Simulation summary

Q: What does r2SCAN+rVV10 give for the band of the Si-O stretch of OH bonded to Si (mixed with the motion of the slab's own bonds; bend of OH bonded to Si; the higher in wavenumber of 2 such; 2 modes per cell) at the reacting site before the step O-MoCl4* + N2H4 → O-MoCl3(NHNH2)* + HCl (earlier: MoCl5 binds at O-H and loses Cl as HCl) on α-cristobalite SiO2(101) with 4.9 single silanols per nm² (1.6 nm² cell) (remark: such values missed their lab check in r2SCAN+rVV10)?
A: The harmonic vibrational frequency (intensity-weighted average) is 968 cm-1.